DFT results

ErSb(100)/SrSn(001) stack / r2SCAN+rVV10 / work of separation: 0.82 J m-2 / shortest nearest-neighbour distance across the interface: 2.94 angstrom / contact potential across the interface: 0.68 eV